Calculated properties

With r²SCAN, we obtain for a substitutional Mo impurity at the Hf site in baddeleyite-type HfO₂ (charge-state-specific ground-state geometry) (remark: not checked against measurements) an E(-1/0) - E_VBM of 3.30 eV, a rate of change with pressure of ET − EV for the (0/-1) level of 38 meV/GPa and a pressure dependence of the (0/-1) level depth below EC, d(EC − ET)/dP of -33 meV/GPa.
Calculations on a defect pair of a substitutional Cl impurity at the C site and H in an interstitial position in 4H-SiC (P6₃mc) (charge-state-specific ground-state geometry) with DD-r²SCAN (remark: not checked against measurements) yield an E(+1/+2) - E_VBM of 2.34 eV, a rate of change with pressure of ET − EV for the (+2/+1) level of 8 meV/GPa and a pressure dependence of the (+2/+1) level depth below EC, d(EC − ET)/dP of -5 meV/GPa.
With DD-r²SCAN, we obtain for F in an interstitial position in InGaZnO₄ (indium gallium zinc oxide) (P2/m) (ordered cation arrangement, net magnetization 2 μB (q = +1), 1 μB (q = 0), local-minimum rather than ground-state structure for q = 0) (remark: the same atoms are lower as another defect) an E(0/+1) - E_VBM of 1.04 eV and an E_CBM - E(0/+1) of 3.04 eV.
Calculations on Ge on W's site in free-standing monolayer 2H-WS2 with dielectric-dependent range-separated hybrid r²SCAN (remark: such values missed their lab check) yield an E(-2/-1) - E_VBM of 2.41 eV, an E_CBM - E(-2/-1) of 0.52 eV and a (-1/-2) charge transition level relative to the vacuum level of -4.02 eV.
Calculations on intralayer Zr interstitial in free-standing monolayer 1T-ZrS₂ with r²SCAN+rVV10 (remark: a carrier spreads over the cell; the same atoms are lower as another defect; such values missed their lab check) yield an E(0/+1) - E_VBM of 1.35 eV, an E_CBM - E(0/+1) of 0.19 eV and a (+1/0) charge transition level relative to the vacuum level of -5.45 eV.
With HISS, we obtain for Mn on Zn's site in wurtzite ZnO (P63mc) (net spin 4 μB at charge +1 and 5 μB at charge 0) (remark: this method missed its lab check) an E(0/+1) - E_VBM of 1.31 eV and an E_CBM - E(0/+1) of 2.15 eV.
Calculations on Os on Si's site in α-quartz SiO2 (P3221) (net spin 0 μB at charge 0 and 1 μB at charge -1, in a metastable form at charge -1) with r²SCAN (remark: the spin is unsure; a lower electronic state was found; this method missed its lab check) yield an E(-1/0) - E_VBM of 4.33 eV and an E_CBM - E(-1/0) of 2.27 eV.
With r²SCAN, we obtain for a defect pair of F in an interstitial position and O in an interstitial position in diamond cubic Si (Fd3̄m) (charge-state-specific ground-state geometry) an E(-1/+1) - E_VBM of 0.48 eV, a rate of change with pressure of ET − EV for the (+1/-1) level of -22 meV/GPa and a pressure dependence of the (+1/-1) level depth below EC, d(EC − ET)/dP of 4 meV/GPa.
Calculations on interstitial Si in wurtzite CdSe (P63mc) with r²SCAN+rVV10 with HSE06 band edges (remark: a lower state may be missing; the guest may have taken a host atom's site; spin-orbit coupling matters here, and is left out; an unsure finite-size correction) yield an E(+2/+4) - E_VBM of 0.38 eV and an E_CBM - E(+2/+4) of 1.21 eV.
With r²SCAN with HSE06 band edges, we obtain for interstitial Au in alpha-Al2O3 (R-3c) (remark: a lower state may be missing; spin-orbit coupling matters here, and is left out; less sure for a partly filled d or f shell; the carriers may be the host's own; an unsure finite-size correction; the host's gap may be too narrow; the guest may have taken a host atom's site) an E(+3/+4) - E_VBM of 1.38 eV, an E_CBM - E(+3/+4) of 6.73 eV, an E(+2/+3) - E_VBM of 2.45 eV and an E_CBM - E(+2/+3) of 5.66 eV.
Calculations on Sn-for-Mo substitution in a freestanding 2H-phase MoS₂ monolayer with HSE (remark: such values missed their lab check) yield an E(-2/-1) - E_VBM of 2.10 eV, an E_CBM - E(-2/-1) of 0.13 eV and a (-1/-2) charge transition level relative to the vacuum level of -4.28 eV.
With r²SCAN+rVV10 + SOC, we obtain for gallium atom replacing sulfur in a free-standing GaS monolayer (remark: the same atoms are lower as another defect; such values missed their lab check) an E(+1/+2) - E_VBM of -0.51 eV, an E_CBM - E(+1/+2) of 3.32 eV, a (+2/+1) charge transition level relative to the vacuum level of -7.00 eV, an E(0/+1) - E_VBM of 0.52 eV, an E_CBM - E(0/+1) of 2.29 eV and a (+1/0) charge transition level relative to the vacuum level of -5.97 eV.